Calculated properties

When Al<sub>4</sub>SbAs<sub>3</sub> (P-43m, No. 215) ((001) in-plane biaxial strain of -0.75%) is calculated with GFN1-xTB (tight binding) (remark: without LO-TO splitting), the maximum zone-center phonon frequency (no LO-TO splitting) is 365 1/cm.
We ran RPBE on HfNiSi (F-43m, No. 216) (uniaxial strain ε = +1.5% along [001]) (remark: without LO-TO splitting) and found that its maximum zone-center phonon frequency (no LO-TO splitting) is 297 1/cm.